Computed values

DFT-r2SCAN predicts that Cu₂CdGeSe₂S₂ (P1) has an electron band mass of 0.09 mₑ.